Simulation summary

[GGA-PBE] β-NaBH₄ (P4₂/nmc): magnetic moment = 0.00 μB/atom
[r2SCAN+rVV10] P (I41/amd): magnetic moment = 0.00 μB/atom